| Compound | Symmetry | System | Theory | Remark | Highest zone-center phonon [cm⁻¹] |
|---|---|---|---|---|---|
| CuAgCrO4 | I-4 | - | PET-MAD-S 1.6 (machine-learned potential) | without LO-TO splitting | 817 |
| tetragonal InCuBr4 | I-4, no. 82 | - | AM05 | without LO-TO splitting | 214 |
| tetragonal NiSr2O3F | P4/nmm, no. 129 | - | PET-OMat-S (machine-learned potential) | without LO-TO splitting | 543 |
| Ca2CoPt3 | R-3m | - | MACE-MPA-0 (machine-learned potential) | not the ground state; without LO-TO splitting | 213 |
| monoclinic La4SbP2Te | P2/m, no. 10 | - | PBEsol | without LO-TO splitting | 246 |
| Hg3SnSe2Te2 | P4/mmm | - | PET-OMAD-S (machine-learned potential) | without LO-TO splitting | 147 |
| Ru5InAl4 | P4/mmm | - | PBEsol | without LO-TO splitting | 341 |
| monoclinic C3H5AuClN | P21/m, no. 11 | at 1 GPa | r2SCAN+D3(BJ) | without LO-TO splitting | 3153 |